DFT results

cobalt silicide (CoSi₂), (110) film, around 11 angstroms thick, outermost silicon swapped out for platinum
functional: RPBE
calculated band gap: 0.00 eV